First-principles data

* Ca4N2BrI (R-3m), (11-20) surface, 7.4 Å film: HSE06 electron affinity 1.78 eV
* Sc₂SbTe (P4/mmm), P-on-Te substitution (PTe), on 1 of 8 sublattice sites: HSE06 density of states within about 0.4 eV of the Fermi level 0.339 states/eV per atom
* CaCuAl (Pnma): WC density of states within about 0.4 eV of the Fermi level 0.423 states/eV per atom
* ordered K₀.₆Na₀.₄I (Immm), (010) facet, thickness t = 3.4 Å: GAM (remark: doubtful: it includes the strain energy of another functional's geometry) surface energy 0.11 J/m2
* WCr2PtN (P4/mmm), neutral Cr vacancy, 40-atom cell: HSE06 largest spin moment on one atom 2.774 μB
* MgZrNi2, (010) film, about 10 Å thick (on the ordered crystal's own axes), with Zn for the outermost Mg: PBEsol mean distance to the nearest neighbour 2.492 Å, height between the outermost atoms 8.287 Å, distance from a replaced site to the nearest atom of the rest of the film 2.439 Å
* Zn₅MgBe₂S₈ (Amm2): PBEsol (remark: doubtful: it relaxed to a cell whose proportions differ from the given one's by over 8%) volume 18.2 Å³/atom
* ZrMoSi (Pnma), (100) surface, 6.9 Å film: PBEsol work function 3.09 eV
* Pd₃Fe (R3̄m), (112̄0) facet, thickness t = 8.2 Å: r2SCAN+rVV10 surface energy 2.16 J/m2
* Rh₈IrRuV₂ (C2/m): r2SCAN volume 13.6 Å³/atom
* Cd4ZnSe2Te3 (R3m), (11-20) surface, 8.8 Å film: PBEsol surface energy 0.27 J/m2
* ZnInYS₃ (Cmcm), neutral Y antisite on the Zn site (YZn), 36-atom cell, chemical potentials of the pure elements: PET-OMat-S (machine-learned potential) (remark: doubtful: the cell's symmetry or starting geometry may have kept it from a lower structure) defect formation energy -1.03 eV